First-principles data

When the (11-20) face of GdTlTe2 (space group No. 166) (film thickness 8.8 Å) is calculated with mBEEF, the maximum atom-resolved spin moment is 6.899 μB. When Cr at the Ag position (CrAg) in delafossite silver aluminium oxide (space group No. 166) (14.3% Cr-doped) is calculated with r2SCAN meta-GGA (remark: doubtful), the maximum atom-resolved spin moment is 3.458 μB. We ran AK13 on Cu2ZnO4 (space group I41/amd) (remark: not the ground state) and found that its maximum atom-resolved spin moment is 0.919 μB. When Ge2VF8 (space group No. 12) is calculated with r2SCAN+D3(BJ)-ATM, the maximum atom-resolved spin moment is 0.835 μB. We ran HSE06 hybrid DFT on the (001) face of Cs4RuO4 (space group No. 87) (film thickness 5.9 Å) (remark: not the ground state) and found that its maximum atom-resolved spin moment is 1.179 μB. When Ru at the Cu position (RuCu) in orthorhombic SrCuO2 (sublattice concentration 1/8) is calculated with r2SCAN meta-GGA (remark: doubtful), the maximum atom-resolved spin moment is 1.815 μB. When the (010) surface of Sc2MnNiO6 (space group P21/c) (5.3 Å film) is calculated with r2SCAN+rVV10 (remark: not the ground state), the maximum atom-resolved spin moment is 2.506 μB. We ran r2SCAN+rVV10 on the (11-20) face of NiAgCu3 (space group No. 160) (film thickness 3.9 Å) and found that its maximum atom-resolved spin moment is 0.805 μB.